1. [Mg(C₂H₄NO₂)(OH)(H₂O)₃] species in an aqueous medium, octahedral, singlet, ligand bound by 1 amine N and 1 carboxyl O; ligand, in any protonation state: glycinate: ωB97M-V/SMD//B3LYP-D4 with no outer waters Wiberg bond index between Mg and the carboxyl O of the ligand 0.10, Mg–N(amine) Wiberg bond index 0.10, WBO(Mg–OH) 0.13, min. Mg–O(aqua) Wiberg bond order (WBO) 0.06, highest Wiberg bond index (WBI) between Mg and a coordinated water molecule 0.09